We ran PBEsol on ordered Hf0.75Zr0.25O2 (space group Amm2) ([001] axis strained uniaxially by +3%) and found that its E(ε) − E(0) is 8.254 meV per atom and its uniaxial normal stress (compression negative) is 8.083 GPa.
When SnSi5Ge6 (space group P3m1) (biaxial ε∥ = +3%, (0001) plane) is calculated with r2SCAN, the E(ε) − E(0) is 22.84 meV per atom and the average in-plane stress (tensile positive) is 5.114 GPa.
We ran GFN1-xTB (tight binding) on ordered W0.25Mo0.75S2 (space group Imm2) (uniaxially strained by -3% along [001], zero transverse strain) (remark: doubtful: it relaxed to a cell whose proportions differ from the given one's by over 8%) and found that its E(ε) − E(0) is 8.582 meV per atom and its uniaxial normal stress (compression negative) is -5.400 GPa.
When CdMg3Sn2O8 (space group Imm2) (+2.25% shear strain between [010] and [100]) is calculated with PBEsol, the E(ε) − E(0) is 0.728 meV per atom and the tangential stress is 0.843 GPa.
We ran MACE-MPA-0 (machine-learned potential) on WMo2N3 (space group P-3m1) (uniaxially strained by -3% along [1-100], zero transverse strain) and found that its E(ε) − E(0) is 22.00 meV per atom and its uniaxial normal stress (compression negative) is -24.85 GPa.
We ran SevenNet-0 (machine-learned potential) on Nb2CN (space group Imm2) ((001) biaxial strain, ε∥ = +1.5%, ε⊥ = 0) and found that its E(ε) − E(0) is 11.28 meV per atom and its average in-plane stress (tensile positive) is 10.07 GPa.
We ran PET-MAD-S 1.6 (machine-learned potential) on Si4CSn3 (space group Pm) ([010] axis strained uniaxially by +1%) and found that its E(ε) − E(0) is 0.583 meV per atom and its uniaxial normal stress (compression negative) is 0.847 GPa.
We ran PBE on LaBiAl2O6 (space group I-42m) ((001) biaxial strain, ε∥ = +1.5%, ε⊥ = 0) and found that its E(ε) − E(0) is 5.562 meV per atom and its average in-plane stress (tensile positive) is 5.557 GPa.